Calculated properties

PET-OMat-S (machine-learned potential) gives InTlHf2Sc4 (space group P4/mmm) (1/1 SL) a single-crystal elastic constant C44 of 62.20 GPa, a Hill-averaged Poisson ratio of 0.254, a longitudinal wave velocity of the polycrystalline aggregate of 3.995 km/s, a transverse elastic wave velocity in the polycrystal of 2.293 km/s and a ΘD (elastic) of 266.2 K. MACE-MPA-0 (machine-learned potential) predicts that Ir5In (space group P-3m1) has a single-crystal elastic constant C44 of 89.29 GPa, a highest Gamma-point phonon wavenumber of the calculated cell of 181.2 cm^-1, a Hill-averaged Poisson ratio of 0.322, a longitudinal wave velocity of the polycrystalline aggregate of 4.824 km/s, a transverse elastic wave velocity in the polycrystal of 2.473 km/s and a ΘD (elastic) of 333.3 K. MACE-MPA-0 (machine-learned potential) gives NiSnBi2 (space group P3m1) a single-crystal elastic constant C44 of 4.15 GPa, a highest Gamma-point phonon wavenumber of the calculated cell of 178.2 cm^-1, a Hill-averaged Poisson ratio of 0.432, a longitudinal wave velocity of the polycrystalline aggregate of 2.486 km/s, a transverse elastic wave velocity in the polycrystal of 0.862 km/s and a ΘD (elastic) of 92.19 K. PET-OMat-S (machine-learned potential) gives LaZrP2 (space group R-3m) a single-crystal elastic constant C44 of 82.48 GPa, a highest Gamma-point phonon wavenumber of the calculated cell of 321.9 cm^-1, a Hill-averaged Poisson ratio of 0.257, a longitudinal wave velocity of the polycrystalline aggregate of 5.628 km/s, a transverse elastic wave velocity in the polycrystal of 3.220 km/s and a ΘD (elastic) of 378.2 K. PET-OMat-S (machine-learned potential) gives CsBiTe2 (space group R3m) a single-crystal elastic constant C44 of 13.32 GPa, a highest Gamma-point phonon wavenumber of the calculated cell of 120.4 cm^-1, a Hill-averaged Poisson ratio of 0.284, a longitudinal wave velocity of the polycrystalline aggregate of 2.607 km/s, a transverse elastic wave velocity in the polycrystal of 1.433 km/s and a ΘD (elastic) of 136.5 K. SevenNet-0 (machine-learned potential) gives MnPtNi2 (space group I-4m2) (remark: not the ground state) a single-crystal elastic constant C44 of 43.14 GPa, a highest Gamma-point phonon wavenumber of the calculated cell of 199.8 cm^-1, a Hill-averaged Poisson ratio of 0.377, a longitudinal wave velocity of the polycrystalline aggregate of 3.809 km/s, a transverse elastic wave velocity in the polycrystal of 1.693 km/s and a ΘD (elastic) of 243.8 K. PBEsol gives AgBaSb (space group P63/mmc) a single-crystal elastic constant C44 of 26.92 GPa, a Hill-averaged Poisson ratio of 0.240, a longitudinal wave velocity of the polycrystalline aggregate of 3.538 km/s, a transverse elastic wave velocity in the polycrystal of 2.069 km/s and a ΘD (elastic) of 219.0 K. PET-OMat-S (machine-learned potential) predicts that PbBa4P (space group P4/mmm) has a single-crystal elastic constant C44 of 3.85 GPa, a highest Gamma-point phonon wavenumber of the calculated cell of 155.6 cm^-1, a Hill-averaged Poisson ratio of 0.342, a longitudinal wave velocity of the polycrystalline aggregate of 2.534 km/s, a transverse elastic wave velocity in the polycrystal of 1.242 km/s and a ΘD (elastic) of 117.1 K.